Calculated properties

Formula; Symmetry; System; Functional; Result
P2Sr2Zn; #72; T/K = 300; r2SCAN+rVV10; "lattice thermal conductivity (κl) along [100] 3.0 W/(m K); LTC along the b-axis 2.6 W/(m K); phonon thermal conductivity parallel to c 3.1 W/(m K)"
CaSiSr; #62; -; r²SCAN; "mean Sr on-site force constant 51 N/m; mean Ca on-site force constant 71 N/m; mean Si on-site force constant 68 N/m"